Calculated properties

Calculations on Ru migration in bulk fcc Cu with RPBE (remark: the same calculation in r2SCAN missed its lab check) yield a relative energy of substitutional Ru, referenced to the most stable Ru state there of 0.00 eV and an E(Ru_Cu + V_Cu pair) − E(most stable Ru state there) of 0.98 eV.